First-principles data

WC predicts that the B1 lead sulphide(001) surface (d_slab = 12.0 Å) has a surface formation energy of 0.3 J m⁻².